DFT results

At the r2SCAN level, Ra<sub>3</sub>PaO<sub>6</sub> (space group R-3) shows a minimum Pa–O interatomic distance of 2.16 angstrom and a minimum Ra–O interatomic distance of 2.71 angstrom. According to r2SCAN, PuRu<sub>2</sub>Sn (space group Fm-3m) has a minimum Pu–Ru interatomic distance of 2.86 angstrom and a minimum Ru–Sn interatomic distance of 2.86 angstrom. At the r2SCAN level, Mg5Au3 (space group I4/mcm) shows a minimum Mg–Au interatomic distance of 2.72 angstrom. According to r2SCAN+rVV10, K2TlNpBr6 (space group P21/c) has a minimum Np–Br interatomic distance of 2.89 angstrom, a minimum Tl–Br interatomic distance of 3.23 angstrom and a minimum K–Br interatomic distance of 3.24 angstrom.